Calculated properties

- ZrMoN₂ in P6̄m2, hexagonal, +0.75% (0001) biaxial strain: r2SCAN+rVV10 density of states within about 0.2 eV of the Fermi energy 0.222 states/eV per atom
- GaAs in P6₃/mmc, hexagonal: DFT (LDA) average Fermi velocity 3.862 10⁵ m/s
- Pt₂NCl in P4̄m2, tetragonal, +0.8% (001) biaxial strain: DFT-PBEsol elastic strain energy 0.810 meV/atom, mean in-plane stress (negative in compression) 1.171 GPa
- β-Sn₃N₄, -2% (0001) biaxial strain: DFT-r2SCAN relative change in the (0001) interplanar spacing 1.212 %
- MgZn₃O₄ in I4̄2m, tetragonal, +2.4% biaxial strain in (001), no Poisson relaxation: rigid-ion Morse (force field) elastic strain energy 11.70 meV/atom, mean in-plane stress (negative in compression) 6.265 GPa
- rock-salt VN in Fm-3m: DFT-PBEsol (remark: without LO-TO splitting) highest-frequency Γ mode without LO–TO splitting 394 cm^-1
- InGa₄AlSb₆ in P3m1, trigonal: MACE-MPA-0 (machine-learned potential) compression modulus 47 GPa
- Hf₃TiO₈ in Amm2, orthorhombic: PET-OMat-S (machine-learned potential) atomic volume 11.0 Å3/atom
- K₂HF in P4/mmm, tetragonal, +3% (110) biaxial strain: DFT-r2SCAN (remark: without LO-TO splitting) highest-frequency Γ mode without LO–TO splitting 658 cm^-1
- ZnIn₂Se₄ in I4̄, tetragonal, +0.75% (001) biaxial strain: DFT-HSE06 calculated minimum direct band gap 1.958 eV [measured: unstrained ZnIn2Se4 (thiogallate, I-4): smallest direct gap 1.82 eV (300 K, optical)]
- LaBiGa₂O₆ in R32, rhombohedral: PBEsol+U direction-averaged hole mass mh (harmonic mean) 1.498 m₀
- perovskite CsCdF₃: GW (G₀W₀@PBE) calculated minimum direct band gap 6.998 eV
- NbW₃Mo₂ in Amm2, orthorhombic, under uniaxial strain of +2.25% in the [010] direction, other dimensions fixed: DFT-PBEsol (remark: doubtful: the k-mesh, or the interpolation on it, may be too coarse) density of states within about 0.2 eV of the Fermi energy 0.448 states/eV per atom
- rock salt CuCl: DFT-HSE06 calculated energy gap 2.19 eV [measured: CuCl (sphalerite, F-43m): band gap 3.4 eV (4.2 K, direct)]
- RbKAu₂ in Fm3̄m, cubic: DFT-PBE softest optical mode frequency at q = 0 (negative if unstable) 22.23 cm^-1
- Ba2SrTi3O9 in Amm2: DFT-PBEsol unit-cell parameter a 3.936 Å, unit cell dimension b 5.618 Å, cell length c 16.88 Å, density ρ 5.782 g/cm^3, mean nearest-neighbour distance 2.064 Å, shortest Sr–X distance (X in the first shell) 2.638 Å